With r²SCAN+rVV10, we obtain for a Hf atom (in C6H18HfN3OZn; bonded to O and 3 N) of the adsorbed product of the step Zn-O-H* + Hf(NMe2)4 → Zn-O-Hf(NMe2)3* + HNMe2 (earlier: ZnMe2 binds at O-H and loses Me as CH4, then H2O replaces the grafted group's Me with OH, releasing CH4) on α-cristobalite SiO2(101) surface with 4.9 single silanol groups per nm² (0.61 nm⁻² coverage) (remark: the product may have lower forms) a bond length Hf-O of 1.89 Å, a shortest bond length Hf-N of 2.02 Å, a longest bond length Hf-N of 2.17 Å and a height above the adsorbate-free surface's top heavy atom of 3.0 Å.